According to GGA-PBEsol, LiNbO3 (P21/c) has a d_min(Li–first shell) of 1.904 angstrom and a largest Li–ligand distance in the first coordination shell of 2.257 angstrom. At the r²SCAN level, rhombohedral Bi1 Li6 Sb1 (R-3m) ((0001) in-plane biaxial strain of -0.5%) (remark: doubtful) shows a d_min(Li–first shell) of 2.824 angstrom.